Sc2MgAl (space group P4/mmm, #123) by r2SCAN -> Sc–Al nearest-neighbor distance 3.01 Å, Sc–Mg nearest-neighbor distance 3.01 Å
CmMnAsO (space group P4/nmm, #129) by r2SCAN -> nearest-neighbour distance d(Cm–O) 2.32 Å, Mn–As nearest-neighbor distance 2.53 Å
WNi (space group P21/m) by r2SCAN -> shortest Ni–Ni distance 2.47 Å, W–Ni nearest-neighbor distance 2.58 Å
Y3AgAu (space group Cmcm, #63) by r2SCAN -> Y–Ag nearest-neighbor distance 3.08 Å, Y–Au nearest-neighbor distance 3.11 Å
Cs2BeCrS4 (space group Fddd) by r2SCAN+rVV10 -> Be–S nearest-neighbor distance 2.13 Å, Cr–S nearest-neighbor distance 2.17 Å, Cs–S nearest-neighbor distance 3.55 Å
NiRhIr4 (space group P4/mmm) by r2SCAN -> Ni–Ir nearest-neighbor distance 2.59 Å, shortest Ir–Ir distance 2.68 Å, shortest Rh–Rh distance 2.70 Å
Rb2Cd2InCl7 (space group I4/mmm, #139) by r2SCAN+rVV10 -> Cd–Cl nearest-neighbor distance 2.56 Å, Rb–Cl nearest-neighbor distance 3.22 Å, In–Cl nearest-neighbor distance 3.57 Å
ZnSn4Sb5 (space group R3m, #160) by r2SCAN+rVV10 -> Zn–Sb nearest-neighbor distance 2.58 Å, Sn–Sb nearest-neighbor distance 2.80 Å
La3In2Ga4 (space group C2/m) by r2SCAN -> shortest Ga–Ga distance 2.46 Å, In–Ga nearest-neighbor distance 2.63 Å, La–Ga nearest-neighbor distance 3.27 Å
Rb4Pa3PuSe8 (space group R-3m, #166) by r2SCAN+rVV10 -> Pa–Se nearest-neighbor distance 2.92 Å, Pu–Se nearest-neighbor distance 2.96 Å, Rb–Se nearest-neighbor distance 3.38 Å
TlIrCl6 (space group C2, #5) by r2SCAN+rVV10 -> Ir–Cl nearest-neighbor distance 2.33 Å, Tl–Cl nearest-neighbor distance 2.63 Å
Ca3Pd4Ge2 (space group C2/m) by r2SCAN -> Pd–Ge nearest-neighbor distance 2.55 Å, Ca–Pd nearest-neighbor distance 2.96 Å
Mo5B2As (space group I4/mcm, #140) by r2SCAN -> shortest B–B distance 2.10 Å, Mo–B nearest-neighbor distance 2.31 Å, Mo–As nearest-neighbor distance 2.60 Å
C2H6Br2S (space group P21/c, #14) by r2SCAN+rVV10 -> C–H nearest-neighbor distance 1.09 Å, C–S nearest-neighbor distance 1.79 Å, S–Br nearest-neighbor distance 2.35 Å, shortest Br–Br distance 2.70 Å
TiMoB2 (space group Pmc21) by r2SCAN -> shortest B–B distance 1.83 Å, Mo–B nearest-neighbor distance 2.32 Å, Ti–B nearest-neighbor distance 2.32 Å
Ba5Sr4Mg2 (space group Pbam, #55) by r2SCAN -> Sr–Mg nearest-neighbor distance 3.75 Å, Ba–Mg nearest-neighbor distance 3.81 Å, Ba–Sr nearest-neighbor distance 4.32 Å
C18H18OSi (space group P21, #4) by r2SCAN+rVV10 -> H–C nearest-neighbor distance 1.08 Å, C–O nearest-neighbor distance 1.36 Å, shortest C–C distance 1.37 Å, H–Si nearest-neighbor distance 1.49 Å
ScZrB24 (space group R-3m, #166) by r2SCAN -> shortest B–B distance 1.68 Å, Sc–B nearest-neighbor distance 2.75 Å, Zr–B nearest-neighbor distance 2.75 Å
FeAu2ScO6 (space group C2/c) by r2SCAN+U -> Fe–O nearest-neighbor distance 1.94 Å, Au–O nearest-neighbor distance 1.97 Å, Sc–O nearest-neighbor distance 2.02 Å
RaPdO2 (space group Cmcm, #63) by r2SCAN -> Pd–O nearest-neighbor distance 2.05 Å, Ra–O nearest-neighbor distance 2.77 Å
CdZrCl6 (space group P-31m, #162) by r2SCAN+rVV10 -> Zr–Cl nearest-neighbor distance 2.48 Å, Cd–Cl nearest-neighbor distance 2.64 Å
Ti4Nb4Zn (space group I4/mmm) by r2SCAN -> Ti–Zn nearest-neighbor distance 2.78 Å, Ti–Nb nearest-neighbor distance 2.79 Å
TaNbWRu (space group F-43m, #216) by r2SCAN -> Nb–W nearest-neighbor distance 2.76 Å, Ta–Ru nearest-neighbor distance 2.76 Å, Ta–W nearest-neighbor distance 2.76 Å
Al3BC3 (space group P63/mmc, #194) by r2SCAN -> B–C nearest-neighbor distance 1.44 Å, Al–C nearest-neighbor distance 1.97 Å